Simulation summary

Ta3Sn (Pm-3n) / DFT (r2SCAN) / average linear thermal expansion coefficient at 300 K: 7.1 ppm/K / average linear thermal expansion coefficient between 300 and 1000 K: 7.3 ppm/K / full-QHA average linear expansion coefficient α at 300 K: 7.4 ppm/K / thermodynamic Gruneisen parameter (300 K): 1.82 / thermal pressure coefficient at 300 K: 4.0 MPa/K / ZPE-induced relative change in equilibrium volume: 0.19 % of volume
YAgTe2 (P-421m), holes / HSE06 with spin–orbit coupling / Seebeck coefficient α for a doping density of 1e+18/cm³ at 900 K: 605 μV K⁻¹ / Seebeck coefficient α for a doping density of 1e+19/cm³ at 900 K: 409 μV K⁻¹ / Seebeck coefficient α for a doping density of 1e+20/cm³ at 900 K: 227 μV K⁻¹ / Seebeck coefficient α for a doping density of 1e+21/cm³ at 900 K: 101 μV K⁻¹
titanium monoxide (P-62m) / r2SCAN+U / √⟨u²⟩ per Cartesian component for Ti at 0 K: 0.037 Å / √⟨u²⟩ per Cartesian component for O at 0 K: 0.049 Å
FeB-type titanium monoboride / DFT (r2SCAN) / √⟨u²⟩ per Cartesian component for Ti at 298 K: 0.051 Å / √⟨u²⟩ per Cartesian component for B at 298 K: 0.061 Å
Ca10(PO4)6S (P-3) / DFT (r2SCAN) / highest phonon frequency ω_max: 1141 cm^-1 / highest zone-centre LO frequency: 1141 cm^-1 / first moment of the normalized phonon density of states: 439 cm^-1 / Debye temperature θ_D from the average phonon frequency: 843 K / largest phonon DOS gap: 334 cm^-1 / vibrational energy at 0 K: 81.7 meV per atom
NaPdZr2F11 (C2/m) / DFT (r2SCAN) / magnetization M: 0.00 μB per atom
CaPtTeO6 (P312) / DFT (r2SCAN) / Ca c-axis RMS displacement at 298 K: 0.075 Å / 298 K rms displacement ⟨u_⊥c²⟩^(1/2) of calcium atoms: 0.082 Å / Pt c-axis RMS displacement at 298 K: 0.070 Å / 298 K rms displacement ⟨u_⊥c²⟩^(1/2) of platinum atoms: 0.053 Å / Te c-axis RMS displacement at 298 K: 0.072 Å / 298 K rms displacement ⟨u_⊥c²⟩^(1/2) of tellurium atoms: 0.054 Å
gallium tantalate (Cmmm), positive charge carriers (holes) / r2SCAN with spin–orbit coupling / maximum PF/τ at 300 K: 5.4 ×10¹⁰ W/(m K² s) / maximum PF/τ at 600 K: 16 ×10¹⁰ W/(m K² s) / maximum PF/τ at 900 K: 33 ×10¹⁰ W/(m K² s)